The etch step (*O)2SiF2 + NH3(g) → (*O)SiF2(NH2) + *OH (NH3 breaking the Si-O back bond; once the site has reacted with 1 HF) on amorphous SiO₂ with a surface OH density of 4.1 nm⁻² (site: Si, initial bonds: F 1.57 Å, F 1.58 Å, O 1.59 Å, O 1.61 Å, bond broken: 1.59 Å, cell area: 1.45 nm²) was studied in r²SCAN+rVV10 (remark: this method missed its lab check on barriers; a higher saddle may lie on the way; one patch of a glass that a learned potential made; one site of one small amorphous model; other bonds change too; the saddle covers only part of the step; the surface is metastable, as it has a lower form), where its intrinsic activation barrier (referenced to the adsorbed reactants) equals 1.38 eV, its barrier height relative to the separated reactants equals 0.57 eV and its backward activation energy Ea,b equals 0.60 eV. Within HSE06-D3(BJ)//r²SCAN+rVV10, the reaction Si3H8(g) → Si2H5* + SiH3* (dissociative adsorption) at two bonded surface atoms (bare Si and bare Si) on H/Si(110) surface, H-covered everywhere but the reaction site (1.25 nm² simulation cell) (remark: r2SCAN+rVV10 missed its lab check on barriers; a lower path may exist) is found to have a transition-state energy relative to the adsorbed state of 0.43 eV, a transition state energy with respect to the isolated reactants of -0.41 eV, a ΔE‡_rev of 2.41 eV and an overall barrier height, largest energy difference between any state and a later, higher one of 0.43 eV.